DFT results

With r2SCAN, we obtain for ScTa3BeC4 (P3m1) a D_calc of 11.06 g/cc, a decomposition energy ΔE_d (compound minus competing phases) of 85 meV per atom, an energy of cohesion of 7.55 eV per atom and a total DOS at the Fermi energy of 0.18 per eV per atom.
Calculations on sinhalite (MgAlBO4) with PBE0 yield a theoretical band-gap energy of 9.00 eV.